Simulation summary

With r2SCAN+SOC, we obtain for the (001) surface of NbGe [P213] (15.3 Å film) a γ_surf of 1.8 J/m².
With HSEsol, we obtain for the (10-10) surface plane of heazlewoodite-type Ni3Se2 (t_film = 5.1 Å) (remark: doubtful: it includes the strain energy of another functional's geometry) a γ_surf of 1.0 J/m².
With r2SCAN+SOC, we obtain for the (10-10) surface plane of LaIr2PdAl4 [R-3m, no. 166] (t_film = 4.9 Å) (remark: doubtful: it includes the strain energy of another functional's geometry) a γ_surf of 1.5 J/m².
Calculations on the (11-20) surface of HfZrAsP [P-6m2] (7.4 Å film) with HSE06 (remark: doubtful: it includes the strain energy of another functional's geometry) yield a γ_surf of 1.8 J/m².